First-principles data

| Formula | Case | Method | Remark | Gibbs energy barrier at 25 °C (largest rise from the reactants or any minimum reached first) [kJ/mol] | Log10 of the Eyring rate per bond in s⁻¹ (25 °C, 1 mol/L of etchant) |
|---|---|---|---|---|---|
| Ge-Ge bond oxidation by aqueous H2O2 in wet etching of germanium (modeled as a GeH2(GeH3)-GeH3 cluster) | extra explicit H2O: 3, etchant: 1 mol/L, mechanism: one-step oxidation | PBE0-D3(BJ)/SMD//B3LYP-D4 | this method missed its lab check; another saddle is lower in this method; ωB97M-V's barriers for Ge and SiGe are far above those from measured etch rates | 167.7 | -16.6 |